rutile TiO2 (P42/mnm), Mo on Ti's site, charge +1, spin 1/2, about Cs symmetry, nucleus: Ti with 6 O at 1.94 to 2.01 Å, 3.6 Å from the atom with the most spin, mean of 2 alike by DD-PBE0 on HSE06 geometries (remark: hardly checked against measurements for such a metal; its structure isn't quite that of the measured centre) => isotropic part of the ⁴⁷Ti hyperfine tensor -3.91 MHz, axial component of the ⁴⁷Ti hyperfine tensor, (A∥ − a_iso)/2 -0.53 MHz
orthorhombic hafnium dioxide (Pca2_1, #29), nearest-neighbor V_O–Ti_Hf pair, charge +1, spin 1/2, on the O site with 4 Hf at a mean 2.18 Å, about C1 symmetry, nucleus: Ti with 6 O at 1.91 to 2.30 Å, part of the defect and with the most spin by DD-PBE0 on HSE06 geometries (remark: transition-metal guests' couplings missed their lab check; much of the isotropic part may be the PAW potential's error; the electron may be partly the host's own; the orbital term is left out, and may be large) => isotropic part of the ⁴⁷Ti hyperfine tensor 25.2 MHz
4H-carborundum, nearest-neighbor Ti_Si–O_C pair, 4H polytype, charge -1, spin 1/2, on the hexagonal site of C and the quasi-cubic site of Si, about Cs symmetry, nucleus: Ti with 1 O at 2.04 Å, 3 C at 2.07 to 2.30 Å and 1 Si at 2.61 Å, part of the defect and with the most spin by DD-PBE0 on HSE06 geometries (remark: transition-metal guests' couplings missed their lab check; much of the isotropic part may be the PAW potential's error; the orbital term is left out, and may be large) => isotropic part of the ⁴⁷Ti hyperfine tensor 20.3 MHz
cubic magnesium monoxide (Fm-3m, #225), Ti_Mg defect, charge 0, spin 1, about C2h symmetry, nucleus: Ti with 6 O at 2.14 to 2.19 Å, part of the defect and with the most spin by HSE06 hybrid DFT (remark: transition-metal guests' couplings missed their lab check; much of the isotropic part may be the PAW potential's error; the orbital term is left out, and may be large) => isotropic part of the ⁴⁷Ti hyperfine tensor 39.4 MHz